Compound, Case, Theory, Remark, ¹⁷O C_Q [MHz], Electric field gradient asymmetry parameter
amorphous InGaZnO₄ quenched at 3 K/ps, "O atom (bonded to 2 In and 2 Ga; 3.04 Å from the defect) at interstitial H (charge -1; as a hydroxyl; nearest metals Ga at 2.4 Å, Ga at 2.4 Å, In at 2.6 Å, In at 2.7 Å and In at 2.9 Å)", DFT (r2SCAN), "such values missed their lab check; a learned potential made the glass; metals trap two of the electrons, and in HSE06 such forms are almost never as stable as charge +1", 2.10, 0.86
amorphous oxide with a metal composition of In:Ga:Zn = 2:3:1, "O atom (neighbours Ga at 1.79 Å (which has 4 O), Zn at 1.91 Å (4 O), In at 2.16 Å (4 O); 3.14 Å from the defect) at an O vacancy holding one H (charge -1; as H on metal; the missing O was bonded to 1 In and 2 Ga; nearest metals Ga at 1.8 Å, Ga at 1.8 Å, In at 2.1 Å, Ga at 3.6 Å and Ga at 3.6 Å)", LAK on r2SCAN geometries, "such values missed their lab check; a learned potential made the glass; it may ionize in a larger cell; metals trap two of the electrons, and in HSE06 such forms are almost never as stable as charge +1", -3.74, 0.29